Ba2AlBiO6 (Fm-3m), Ir atom occupying a Bi lattice site, 1 of 4 replaced by LDA (remark: doubtful: the moment doesn't fit the electron count, so bands are partly filled on this k-mesh) → cell spin magnetic moment 2.518 Bohr magnetons, largest single-site spin moment (m_max) 1.156 Bohr magnetons
CsVO3 (Pbcm), (010) surface, 18.2 Å film by HSEsol → calculated smallest valence-to-conduction band gap at the same k-point 4.463 eV
InNi3 (P6_3/mmc, #194), Pd_Ni, 1 in 18 by PBEsol → D(E) averaged from about 0.4 eV below to about 0.4 eV above EF 1.156 states/eV per atom, near-EF spin polarization -19.25 %, largest single-site spin moment (m_max) 0.204 Bohr magnetons
Zr2ScMg(110) surface (Pmm2, #25), 10.3 Å film by PBEsol → γ_surf 1.4 J/m²
FeGeOSe (Pca2_1, #29) by PBEsol+DMFT (remark: not the ground state) → calculated energy gap 1.6 eV
elemental silicon (Ia-3, #206), Rh_Si, 1 in 64 by PBEsol (remark: doubtful) → energy of substitution -0.7 eV
MgNi2P2 (I4/mmm) by MACE-MPA-0 (machine-learned potential) → lowest optical phonon frequency at Γ (imaginary shown as negative) 88.70 cm⁻¹
Au4CoRu4 (I4/mmm, #139) by HSEsol (remark: doubtful) → energy of mixing ΔE_mix (reference states: Ru4Au5 and Ru4Co5, both in space group I4/mmm) -62.18 meV/atom
beta-ZrSi (Cmcm), Pt substituting for Si, 1 in 12 by r2SCAN → D(E) averaged from about 0.4 eV below to about 0.4 eV above EF 0.418 states/eV per atom
Bi9La2Ca (P4/mmm, #123), neutral H_i, 24-atom cell, from the pure elements by PET-MAD-S 1.6 (machine-learned potential) → formation energy 1.0 eV
TiZrC2(11-20) surface (R-3m, #166), 9.5 Å film by PBEsol → γ_surf 3.6 J/m²
Rh6MnNb (P4/mmm, #123), neutral V_Rh (site 2 of 2), 32-atom cell, from the pure elements by PBEsol → formation energy 2.6 eV
AlAuTi(110) surface (I4mm, #107), 8.3 Å film by rVV10+SOC → D(E) averaged from about 0.2 eV below to about 0.2 eV above EF 0.933 states/eV per atom
AgRuSc2C (P4/mmm, #123), B_C, 1 in 6 by r²SCAN+rVV10 → D(E) averaged from about 0.4 eV below to about 0.4 eV above EF 0.522 states/eV per atom
NiAgAl2 (P4/mmm), (110) surface, 10.2 Å film by HSE06 → E_vac − EF 4.7 eV
Sn4Si4CGe7 (P1, #1), In_Si (site 4 of 4), 1 in 8 by PBEsol → energy of substitution 0.5 eV